Crystal	Case	Method	Remark	ETS − [E(neutral passivated site) + E(H2O, gas)] [eV]
Ge dangling bond with two Ge and one O back bonds near the Ge(001)/HfO2 interface	0.4 Å into the Ge from interface 2, the lower (001) face of Ge against HfO2, total charge 0, reaction: Ge-H + H2O → Ge-OH + H2	DFT-r2SCAN	one path at one site in one model; an end point may not be fully relaxed; may include a change elsewhere in the stack; more than one step, with one saddle converged; not checked against measurements	0.11